Calculated properties

Formula  Space group  System  Functional  Remark  Distance from Er to Ge (the 2 nearest Ge among the neighbors of Er and of its starting site) [Å]  Distance from Er to Ge (the 3rd to 4th nearest Ge among the neighbors of Er and of its starting site) [Å]
diamond-cubic germanium  Fd-3m, #227  Er at a substitutional site, charge +1, Er relaxed off the site  DFT (r2SCAN)  rough, as its electronic state depends on the k-points; its structure depends on the supercell's size  2.69  2.83